First-principles data

## Nb2MoZn6 (No. 36)
r²SCAN results
ΔH_f: -0.19 eV per atom